{"compound": "HfO2", "space_group": "Pca21", "system": "Si–O defect pair (Si_Hf–O_i)", "method": "HSE06", "total magnetic moment in charge state +2 [Bohr magnetons]": 0, "total magnetic moment in charge state +1 [Bohr magnetons]": 1, "total magnetic moment in charge state 0 [Bohr magnetons]": 0, "total magnetic moment in charge state -2 [Bohr magnetons]": 0}